Within r2SCAN+rVV10//rev-vdW-DF2, scission of surface-bound CHCHO into surface-bound HCO and CH on Ir(211) (remark: not checked against measurements) is found to have a surface reaction energy ΔE, each adsorbate in its own cell of -0.53 eV.